DFT results

Crystal, Symmetry, Method, Result
CaAg2(CO3)2, "P-3, #147", r²SCAN+rVV10 shifted to the HSE06 gap, static refractive index n(0) 1.74; optical dielectric constant 3.04; refractive index n (λ = 589 nm) 1.77; zero-frequency electronic birefringence Δn(0) 0.115; birefringence (λ = 589 nm) 0.121; Abbe number Vd 47
K3Sr2RhO6, C2/m, r²SCAN shifted to the HSE06 gap, static refractive index n(0) 2.23; optical dielectric constant 4.97; refractive index n (λ = 589 nm) 1.79; zero-frequency electronic birefringence Δn(0) 0.331; birefringence (λ = 589 nm) 1.390; threshold energy for direct absorption of 1 per micrometer 1.71 eV
CaDyCuSe3, "Cmcm, #63", r²SCAN shifted to the HSE06 gap, static refractive index n(0) 2.62; optical dielectric constant 6.86; refractive index n (λ = 589 nm) 2.86; zero-frequency electronic birefringence Δn(0) 0.057; birefringence (λ = 589 nm) 0.073; threshold energy for direct absorption of 1 per micrometer 2.48 eV
Cs2PuO2(OH)2, P-1, r²SCAN shifted to the HSE06 gap, static refractive index n(0) 1.81; optical dielectric constant 3.28; refractive index n (λ = 589 nm) 1.87; zero-frequency electronic birefringence Δn(0) 0.281; birefringence (λ = 589 nm) 0.393; Abbe number Vd 11